Computed values

Formula & Symmetry & System & Functional & Remark & Result \\
\hline
t-Hf0.5Zr0.5O2 (100) slab in vacuum (P42/nmc, 8 cation layers) & - & orientation given for a 3.6 Å × 3.6 Å × 5.2 Å cell, alternating hafnium and zirconium planes, biaxial strain ε = +3%, bare surfaces & r2SCAN+rVV10 & not checked against measurements; it may have no barrier to the lower form; only metastable & mean bond length of surface oxygen with 2 cation neighbours 1.98 Å; avg. Bader charge of surface O (CN = 2) -1.24 e; mean bond length of surface oxygen with 3 cation neighbours 2.14 Å; avg. Bader charge of surface O (CN = 3) -1.34 e \\
vacant N site near the boundary between Al2O3 and GaN(0001) & - & 0.9 Å inside GaN from its N-polar (000-1) interface with Al2O3 (interface 2), bonded to 1 Al and 3 Ga & HISS & one site in one model; not converged with the cell's size; the same calculation in HSE06 missed its lab check & defect effective U parameter centered on charge state +2 -0.04 eV \\
amorphous In-Ga-O with In:Ga = 1:1 & - & O atom (bonded to 2 In and 1 Ga at 1.81 to 2.14 Å), quenched structure 2, no defects & r2SCAN meta-GGA & such values missed their lab check; a learned potential made the glass & C_Q(¹⁷O) 5.23 MHz; EFG tensor asymmetry 0.40 \\
2×1-reconstructed Si(100) slab with both atoms of every dimer singly F-terminated & - & C atom (bonded to H, N and C; one of 2 alike) of intact adsorbed pyridine, at a coverage of 0.85/nm² & PBEsol ΔSCF on r2SCAN+rVV10 geometries & at best metastable, as a reacted form is lower; less sure, as electrons probably drifted into a level that the hole pulls down & binding energy Eb of the carbon 1s level with respect to the vacuum level of the surface without adsorbates (calibrated to one measured line) 292.02 eV \\
wurtzite-structure Al0.67Sc0.33N with 8.33% of its cation sites occupied by In & - & unstressed, disorder represented by a single Al28Sc16In4N48 quasirandom cell & r2SCAN+rVV10 & - & density 3.788 g/cm^3; effective polar phonon frequency perpendicular to the c axis 593 cm^-1; effective polar optical phonon frequency parallel to the c axis 486 cm^-1 \\
CF2⁺ formation from an isolated C2F4 molecule (e⁻ + C2F4 → CF2 + CF2⁺ + 2e⁻) & - & parent molecule: tetrafluoroethylene & ωB97M-V//ωB97X-D3(BJ) & - & thermochemical threshold at 0 K 14.19 eV \\
tetragonal PbTiO3 & P4mm & Hf on Pb's site & DD-RSH-CAM & - & ZPL (h⁺ capture at q = +1) 2.67 eV; reorganization energy for hole capture by the q = +1 defect 1.06 eV; average vibrational quantum for hole capture by a center of charge +1 80 meV; Huang–Rhys factor (lower bound) for hole capture in the +1 charge state 13.3; classical hole capture barrier (q = +1) 0.61 eV; peak emission energy Eem for hole capture at charge +1 (if radiative) 1.61 eV \\
InGaZnO4 in the amorphous state & - & Zn atom (neighbours O at 1.97, 1.99, 2.02, 2.23 and 2.33 Å; nearest metal Zn at 2.78 Å; 3.89 Å from the defect) at interstitial H (charge +1; as a hydroxyl; nearest metals Ga at 2.3 Å, Ga at 2.4 Å, Zn at 2.6 Å, Zn at 2.6 Å and Ga at 2.9 Å) & HSE06 ΔSCF on r2SCAN geometries & not checked against measurements; a learned potential made the glass; without the cell's charged background, about 0.2 eV higher per unit of positive charge & Zn 2p chemical shift in binding energy, referenced to the average of all Zn sites in the defect-free film -0.01 eV \\
Lu2Ni3Si5 & #72 & r2SCAN-optimized geometry with lattice parameters c < a < b & DFT (PBEsol) & - & vF (Fermi-surface average) 5.21 ×10⁵ m/s \\
half-monolayer (2×1) phase of O in triply coordinated sites on Mo(110) & - & surface O atom (bonded to 3 Mo, and to Si of the adsorbate; 0.1 Å above the adsorbate-free surface's top heavy atom) beside intact adsorbed SiF4, at a coverage of 0.89/nm² & RPBE ΔSCF on r2SCAN+rVV10 geometries & its lab check passed, but had no case like this; partly dissociated, with a bond stretched by over 18%; at best metastable, as a reacted form is lower & oxygen 1s electron binding energy below the Fermi level after calibration against a single experimental peak 531.48 eV \\
reaction Ni(acac)2* → Ni(CH3C(O)CC(CH3)O)(acac)* + H* on Al/Ni-terminated NiAl(110) & - & acac: acetylacetonate & harmonic transition-state theory on rev-vdW-DF2 & this method missed its lab check on barriers; a much lower path may exist & 200 °C forward rate constant, log10(k/s⁻¹) -6.4; 300 °C forward rate constant, log10(k/s⁻¹) -3.3; 400 °C forward rate constant, log10(k/s⁻¹) -1.2; log10 of the reverse rate constant in s⁻¹ at 300 °C, per site at unit coverages -11.2; log10 of the fraction of gas-phase collisions with the surface that lead to reaction at 300 °C -5.7 \\
zinc-blende SiGe & #216 & substitutional Cd impurity at the Si site, atomically ordered alloy, global-minimum geometry for each charge state q & HSE06 hybrid DFT & not checked against measurements & thermodynamic transition level ε(-1/-2) relative to the valence band maximum at a hydrostatic volumetric strain of -1.5% 0.566 eV; thermodynamic transition level ε(-1/-2) relative to the valence band maximum at a hydrostatic volumetric strain of +1.5% 0.560 eV; thermodynamic transition level -1/-2 above the valence band edge for -2% biaxial strain on (001), in the most stable defect orientation 0.534 eV; thermodynamic transition level -1/-2 above the valence band edge for +2% biaxial strain on (001), in the most stable defect orientation 0.450 eV; (-1/-2) charge transition level above the VBM at -1% strain under uniaxial stress along [110], most favorable defect orientation 0.538 eV; (-1/-2) charge transition level above the VBM at +1% strain under uniaxial stress along [110], most favorable defect orientation 0.546 eV \\